Calculated properties

| Compound | Space group | Theory | Remark | Energy of formation [eV per atom] | measured |
|---|---|---|---|---|---|
| SnPt₃ | Fm-3m | TM | - | -0.31 | SnPt3 (phase not stated): formation enthalpy -200 kJ/mol |
| La3Mn2O7 | I4/mmm | mBEEF | doubtful: it includes the strain energy of another functional's geometry | -3.04 | - |
| Sn₂GeSe₆ | P-3m1 | DFT (LDA) | - | -0.26 | - |
| NiCo₂HfGe₂ | P-4m2 | DFT-PBEsol | - | -0.18 | - |
| ZnMnB | Cmmm | r2SCAN+rVV10 | - | -0.10 | - |
| PtCr₈ | I4/mmm | DFT-PBEsol | - | 0.06 | - |
| Mg₃S₂Te | P6₃mc | DFT-PBEsol | - | -1.18 | - |
| ordered FeW₀.₅Mo₀.₅S₄ | Imm2 | r2SCAN+D3(BJ) | doubtful | -0.66 | - |